Q: What does PBEsol give for AuTl$_{2}$As in P6$_{3}$/mmc, #194?
A: The calculated E$_{g}$ is 0.00 eV.